DFT results

RPBE//r²SCAN+rVV10 run on (000-1) face of 4H-SiC with one H on each top C atom, after adsorbing 4.1 HF units per nm², reaction HF(g) → HF(surface, split or whole), 0.98 nm² surface cell (remark: r2SCAN+rVV10 missed its lab check on metals; a rebuilt layer, which a real surface needn't reach; on the hexagonally stacked one of this polytype's two terraces) finished: mean reaction energy (from zero up to this coverage) = -0.78 eV, mean reaction energy (from 3.1 per nm² up to this coverage) = -0.52 eV
RPBE//r²SCAN+rVV10 run on previously adsorbate-free (110) face of rutile-structure GeO2 in which 2 fluorine atoms take the place of each of 1.9 oxygen atoms per nm², reaction O(surface) + 2 HF(g) → 2 F(surface) + H2O(g), 1.07 nm² surface cell (remark: not checked against measurements; sensitive to the slab's thickness) finished: mean reaction energy (from zero up to this coverage) = -1.01 eV, mean reaction energy (from 0.9 per nm² up to this coverage) = -1.00 eV
RPBE//r²SCAN+rVV10 run on Nb(110) + 3.3 H/nm² (adsorbed on the bare surface), reaction 1/2 H2(g) → H(surface), 0.92 nm² surface cell (remark: r2SCAN+rVV10 missed its lab check) finished: mean reaction energy (from zero up to this coverage) = -0.83 eV, mean reaction energy (from 1.1 per nm² up to this coverage) = -0.84 eV
RPBE//r²SCAN+rVV10 run on HCl-dosed hydroxylated m-ZrO2(-111), 4.5 bridging OH/nm² before dosing and 0.8 HCl/nm² adsorbed, reaction HCl(g) → HCl(surface, split or whole), 1.33 nm² surface cell (remark: not checked against measurements; a rebuilt layer, which a real surface needn't reach) finished: mean reaction energy (from zero up to this coverage) = -1.20 eV
RPBE//r²SCAN+rVV10 run on H-terminated Ge(111) (one H per top Ge) with 2.4 O per nm² adsorbed, reaction O(g) → O(surface), 1.25 nm² surface cell (remark: r2SCAN+rVV10 missed its lab check on metals) finished: mean reaction energy (from zero up to this coverage) = -5.20 eV
RPBE//r²SCAN+rVV10 run on initially bare InP(110), after adsorbing 4.1 N per nm², reaction N(g) → N(surface), 1.47 nm² cell (remark: r2SCAN+rVV10 missed its lab check on metals; a rebuilt layer, which a real surface needn't reach) finished: mean reaction energy (from zero up to this coverage) = -4.54 eV
rev-vdW-DF2//r²SCAN+rVV10 run on Mo(100) + 1.3 Br/nm² (adsorbed on the bare surface), reaction 1/2 Br2(g) → Br(surface), 0.79 nm² surface cell (remark: r2SCAN+rVV10 missed its lab check; a rebuilt layer, which a real surface needn't reach; r2SCAN+rVV10's magnetism here may be an artefact) finished: mean reaction energy (from zero up to this coverage) = -2.97 eV
HSE06//r²SCAN+rVV10 run on initially bare tetragonal SrTiO3(001), TiO2-ended, after adsorbing 14.9 HCl per nm², reaction HCl(g) → HCl(surface, split or whole), 1.21 nm² cell (remark: not checked against measurements; a rebuilt layer, which a real surface needn't reach) finished: mean reaction energy (from zero up to this coverage) = -0.87 eV, mean reaction energy (from 9.9 per nm² up to this coverage) = -0.44 eV
rev-vdW-DF2//r²SCAN+rVV10 run on Ru(10-10) + 6.5 S/nm² (adsorbed on the bare surface), reaction 1/2 S2(g) → S(surface), 0.92 nm² surface cell (remark: r2SCAN+rVV10 missed its lab check; r2SCAN+rVV10's magnetism here may be an artefact) finished: mean reaction energy (from zero up to this coverage) = -3.39 eV, mean reaction energy (from 4.4 per nm² up to this coverage) = -3.02 eV
RPBE//r²SCAN+rVV10 run on slab of W(110) with preadsorbed O (0.50 ML, 2×1 pattern, threefold hollow positions) and 14.2 F atoms subsequently adsorbed per nm², reaction F(g) → F(surface), 1.13 nm² surface cell (remark: r2SCAN+rVV10 missed its lab check; a rebuilt layer, which a real surface needn't reach) finished: mean reaction energy (from zero up to this coverage) = -4.13 eV
rev-vdW-DF2//r²SCAN+rVV10 run on reconstructed, F-bearing fluorinated wurtzite ZnO(10-10) after substitution of F for O (0.7 O sites per nm², 2 F per site), reaction O(surface) + 2 HF(g) → 2 F(surface) + H2O(g), 1.34 nm² surface cell (remark: not checked against measurements) finished: mean reaction energy (from zero up to this coverage) = -0.61 eV
rev-vdW-DF2//r²SCAN+rVV10 run on rearranged form of α-cristobalite SiO2(101) with NH2, after replacing 1.2 NH2 per nm² by F, reaction NH2(surface) + HF(g) → F(surface) + NH3(g), 1.63 nm² cell (remark: not checked against measurements; the surface is metastable, as it has a lower form) finished: mean reaction energy (from zero up to this coverage) = -0.77 eV, mean reaction energy (from 0.6 per nm² up to this coverage) = -0.81 eV